With r²SCAN, we obtain for cubic double perovskite Rb2NaBiF6 a high-frequency dielectric constant of 2.24, a lowest Γ-point optical vibrational wavenumber of -64 cm^-1 and a highest Γ-point phonon frequency including LO–TO splitting of 481 cm^-1.